Within r²SCAN, Cl bound to the Cu vacancy in intermetallic CuAl2 in I4/mcm (Cl with 4 Al and 2 Cu neighbors, one Al having left its site to become an antisite on the Cu sublattice) (remark: rough, from a coarse k-mesh) is found to have a relaxation volume of 21.8 Å³.

the gas-phase dissociation Ni(CO)3(NCMe) → Ni(CO)2(NCMe) + CO (NCMe: acetonitrile) was studied in B2GP-PLYP-D3(BJ)//ωB97X-D3(BJ) (remark: not checked against measurements), where its bond dissociation energy at 0 K equals 1.51 eV.

Within ωB97M-V//ωB97X-D3(BJ), gaseous ZrF(NH2) (name: amidofluorozirconium) (remark: a ground state's spin is unsure) is found to have a ground-state spin multiplicity of 3.

A surface O atom (bonded to 2 Ga, and to Zn of the adsorbate; 1.2 Å below the adsorbate-free surface's top heavy atom) beside the adsorbed product of the step O-ZnEt* + H2O → O-Zn(OH)* + C2H6 (earlier: ZnEt2 binds at O-H and loses Et as C2H6) on amorphous InGaZnO4 bearing 6.9 OH groups per square nanometer (0.86 nm⁻² coverage) was studied in HSE06 ΔSCF on r²SCAN+rVV10 geometries (remark: its lab check passed, but had no case like this; one small patch, and a learned potential made the glass; the surface is metastable, as it has a lower form; the product may have lower forms), where its core-level O 1s binding energy (from the vacuum level of the adsorbate-free surface, calibrated to one measured line) equals 535.76 eV and its core-level O 1s binding-energy shift (relative to the substrate's own line) equals 1.23 eV.

an individual Ag atom on the (111) surface of Pt was studied in transition-state theory on r²SCAN+rVV10 (remark: this method missed its lab check on barriers; the program warned about an electronic state; only a scale, as the barrier is under 3 kT), where its rate per path of hopping in the easiest direction (250 °C) equals 9.5e+10 s⁻¹ and its rate per path of hopping in the easiest direction (400 °C) equals 1.8e+11 s⁻¹.

Within r²SCAN+rVV10, double-layer PtSe2 with a 180° interlayer rotation and atomic planes stacked AbC CbA from bottom to top (ε_biaxial = +4%, registry given bottom first, anions in caps) (remark: not checked against measurements) is found to have an energy relative to AbC AcB stacking of 142.36 meV per unit cell and an interlayer spacing between the facing atomic planes of 3.813 Å.

As on S's site in free-standing monolayer 1T-SnS2 was studied in r²SCAN+rVV10 (remark: one charge is never the lowest in HSE06 (negative U); such values missed their lab check), where its transition level above valence band (+1/0) equals 0.86 eV, its transition level below conduction band (+1/0) equals 1.09 eV, its transition level relative to the vacuum level (+1/0) equals -6.25 eV, its transition level above valence band (0/-1) equals 1.00 eV, its transition level below conduction band (0/-1) equals 0.95 eV and its transition level relative to the vacuum level (0/-1) equals -6.11 eV.

Within HSE06-D3(BJ)//r²SCAN+rVV10, the reaction O-[C4H12NSi]* + HfCp(OMe)3 → O-Hf(C5H5)(OMe)2* + [C4H12NSi]OMe (HfCp(OMe)3 = (cyclopentadienyl)trimethoxohafnium) at a full inhibitor layer of bis(dimethylamino)dimethylsilane (bound by SiMe2(NMe2)2 + H* → SiC4H12N* + C2H7N; 2.1 per nm²) on amorphous SiO2 surface bearing 4.1 OH groups per nm² (1.45 nm² periodic slab model) (remark: not checked against measurements; one patch of a glass that a learned potential made; the slab has a lower form) is found to have a reaction energy (from the separated reactants to the adsorbed products) of 0.16 eV.

an interstitial N2 molecule in amorphous Ga-Zn oxide (Ga:Zn = 1:5) (Fermi level at the conduction band minimum, against N2 gas) was studied in DD-PBE0 (remark: a learned potential made the glass; not checked against measurements; without dispersion), where its standard deviation over sites beside voids of the formation energy (charge 0) equals 0.42 eV.

Within HSE06 on r²SCAN+rVV10 geometries, La in place of Hf paired with a vacancy of O at the head-to-tail 90° domain wall on (011) in polar orthorhombic (Pca21) Hf0.5Zr0.5O2 (a twin that exchanges b and c, by the operation (a,c,b), cations ordered in planes that alternate along a, charge +1, defect at (0, 0, 0) and (0.25, -0.25, -0.25) of the non-polar parent's cell, 3-fold O site, one defect per 75 Å² of wall) (remark: not checked against measurements; the periodic cell distorts the wall's potential step; the wall slides freely from some places; uncorrected for its images' field, which can attract the wall) is found to have a binding energy to the wall (positive if they attract) of 0.566 eV.

the gas-phase dissociative ionization e⁻ + IrOCl2 → IrCl2 + O⁺ + 2 e⁻ was studied in PBE0-D3(BJ)//ωB97X-D3(BJ) (remark: not checked against measurements), where its thermochemical threshold energy at 0 K equals 18.06 eV.

intermetallic La3Sn4 in Cmcm (relaxed using the r2SCAN functional, a the shortest axis and c the longest) was studied in LAK, where its ballistic conductance per area (across the (001) plane) equals 0.230 ×10¹⁵ S/m², its ballistic conductance per area (across the (100) plane) equals 0.210 ×10¹⁵ S/m², its ballistic conductance per area (across the (010) plane) equals 0.160 ×10¹⁵ S/m², its ballistic conductance per area (across the (110) plane) equals 0.208 ×10¹⁵ S/m², its ballistic conductance per area (across the (101) plane) equals 0.213 ×10¹⁵ S/m² and its ballistic conductance per area (across the (011) plane) equals 0.182 ×10¹⁵ S/m².